DFT results

| Compound | Symmetry | System | Functional | Remark | Result |
|---|---|---|---|---|---|
| SiF₂I₂* dissociation to SiF₂I* and I* on Mo/Si-terminated t-MoSi₂(110) | - | - | RPBE//rev-vdW-DF2 | the top lies below the separated reactants or products | activation barrier relative to the adsorbed reactant -0.04 eV; transition-state energy relative to the gas-phase reactant -0.79 eV |
| SiH₃N(CH₃)₂* → SiH₂N(CH₃)₂* + H* on Si-terminated C54-TiSi₂(111) (8.8 preadsorbed Si/nm²) | - | simulation cell of 1.36 nm² in the surface plane | RPBE//rev-vdW-DF2 | it binds differently on the clean surface | TS energy shift, covered minus clean surface, gas-referenced 0.89 eV |
| amorphous Ti₃₈B₂₅N₃₇ with one added B atom | - | initially placed in the largest voids and relaxed, averaged over sites | r²SCAN | this method missed its lab check; a learned potential made the glass; single hops understate the barrier to diffusion | smallest single-jump activation barrier 1.09 eV; solution energy at the transition state of the lowest-barrier hop (bulk B reference) 1.46 eV |
| bond scission of adsorbed CH₃N(CH₃)CH₂CHN(CH₃)CH₃ that gives CH₃N(CH₃)CH₂CH* and N(CH₃)₂* on the Al-terminated (100) surface of NiAl | - | - | RPBE//rev-vdW-DF2 | not checked against measurements | reaction energy with each species adsorbed separately -1.55 eV |
| bare Co(0001) | - | surface Co atom (bonded to 9 Co, and to C and Al of the adsorbate; 0.1 Å above the adsorbate-free surface's top heavy atom) beside the adsorbed product of the step AlMe* → Al* + Me* (earlier: AlMe3 monomer dissociates at its bond to Me, then the fragment gives Me to the face), coverage 1.19 per nm² | r2SCAN on r2SCAN+rVV10 geometries | the product may have lower forms | ground-state Bader charge of Co 0.11 e; Bader charge of Co with the core hole (hole charge included) 0.00 e; spin magnetic moment localised on the cobalt site in the ground state (GS) 1.86 μ_B; local spin moment ms(Co) with the core hole present 0.46 μ_B |
| 4H-SiC:Mn (P63mc, [Mn] = 3.0×10²¹ cm⁻³, 6.25% of Si sites) | - | neutral dopant in a periodic supercell, quasi-cubic site with 4 C neighbors, undoped r2SCAN lattice parameters, 3m site symmetry, without SOC | LAK on r2SCAN geometries | not checked against measurements; another form is close in energy, and other methods may prefer it | Ē(Mn d, majority spin, VB) − E_VBM -0.80 eV; bottom of the majority-spin Mn d level in the valence band (above the valence band edge) -1.35 eV; top of the majority-spin Mn d level in the valence band above the valence band edge -0.19 eV; occupation of the majority-spin Mn d level in the valence band 100 %; share on Mn of the majority-spin Mn d level in the valence band 34 % |
| 3C-SiC | - | Crᵢ, net charge: +1, number of unpaired electrons: 5 | r²SCAN | - | Cr self-force constant (same in all directions) 25.2 eV/Å² |
| a 3-atom Bi cluster on Ir(111) | - | lowest form found, unreacted with the surface | r2SCAN+rVV10 | this method missed its lab check | energy gain per atom on clustering of isolated adatoms (positive if clustering is favorable) -0.10 eV; detachment energy of one atom to an isolated adatom -0.20 eV; cluster binding energy per atom with respect to atoms in vacuum (> 0 if bound) 4.29 eV |
| OH-terminated anatase TiO₂(001) (4.7 terminal OH nm⁻²) | - | C atom (in C2H5O; bonded to 2 H, O and C) of the adsorbed product of the step OH* + EtOH → OEt* + H2O, surface coverage 0.78 nm⁻² | r2SCAN on r2SCAN+rVV10 geometries | the real surface's full reconstruction is left out; the product may have lower forms | ground-state Bader charge of C 0.48 e; Bader charge of C with the core hole (hole charge included) -0.56 e; adsorbate Bader electron gain in the core-hole state (overstates charge transfer) 0.22 |
| zinc-blende GaAs | F4̄3m | V_Ga-Zn_Ga associate, total magnetization (μB): 2 for q = 0, 1 for q = -1 | DD-r2SCAN | the same atoms are lower as another defect; it has rearranged away from the named sites; one vibration describes it poorly; from an extrapolated curve; such values missed their lab check | Huang–Rhys factor for lattice relaxation after the charge-state change -1 → 0, evaluated in charge state 0 32 |
| non-crystalline In-Zn oxide of metal composition In:Zn = 1:3 | - | O atom (bonded to 4 Zn; 2.65 Å from the defect) at an O vacancy with one H 3.9 Å away (charge -1; as H on metal; the missing O was bonded to 1 In and 3 Zn; the metals nearest to the vacant site are Zn at 1.5 Å, Zn at 1.7 Å, Zn at 1.8 Å, Zn at 2.6 Å and Zn at 2.9 Å) | r²SCAN | not checked against measurements; a learned potential made the glass; metals trap two of the electrons, and in HSE06 such forms are almost never as stable as charge +1; without the cell's charged background, about 0.2 eV higher per unit of positive charge; with the core hole its sign may differ | O 1s BE shift (initial state only) vs. mean O BE of the defect-free film 0.29 eV; change in the atom's initial-state O 1s binding energy on introducing the defect 0.35 eV |
| Pd2Si | P-62m | dissolved Y, rich limits set by the pure elements or spontaneous vacancies, ignoring other compounds | r²SCAN | this method missed its lab check | activation energy for Pd-vacancy-mediated diffusion at equilibrium under Pd-rich conditions, referenced to the most stable site 3.93 eV; equilibrium Ea for Pd-vacancy-assisted diffusion from the ground-state site, Si-rich 1.43 eV |